First-principles data

With DFT-r2SCAN, we obtain for trigonal Zr₁₀GaSb₆ [No. 162] a quadrupole coupling size (Sb) of 103 MHz and a highest NQR line (Sb) of 28.2 MHz.
Calculations on Sr3CaO4 [Pm-3m] with DFT-r2SCAN yield a mean Bader basin volume (Sr) of 16.5 Å³, a mean Bader basin volume (Ca) of 13.1 Å³ and a mean Bader basin volume (O) of 17.2 Å³.